As measured, MnBi (low-temperature phase, NiAs type, P63/mmc) at ambient pressure has an ordered moment of 4 μB (for Mn, 10 K, neutron diffraction).
Task: estimate the PBEsol result for MnBi in P63/mmc, #194 (P = 4.5 GPa).
Answer: highest spin moment of any atom 3.122 μ_B

Q: What does PBEsol give for NiZrF6 in Fm-3m?
A: The highest spin moment of any atom is 1.713 μ_B.

Q: What does PBEsol give for a two-dimensional (2D) nanosheet of ordered VS0.5Se1.5 (with the lattice vectors of W2SSe3)?
A: The highest spin moment of any atom is 0.829 μ_B.

Task: estimate the r2SCAN result for Ag8Cu3Co2O10 in Cm, #8.
Answer: highest spin moment of any atom 1.790 μ_B